Calculated properties

compound; system; method; remark; harmonic vibrational frequency [1/cm]
(101) surface of α-cristobalite SiO₂ with 4.9 Q³ silanols/nm²; band of the Si-O stretch of OH bonded to Si (one mode per cell) at the reacting site after the step La-O-H* + Hf(NMe2)4 → La-O-Hf(NMe2)3* + HNMe2 (earlier: LaCp3 binds at O-H and loses Cp as CpH, then H2O replaces the grafted group's Cp with OH, releasing CpH (twice)), simulation cell of 1.6 nm²; rev-vdW-DF2; "such values missed their lab check in r2SCAN+rVV10; other bonds also changed, which the equation doesn't show; the product may have lower forms"; 866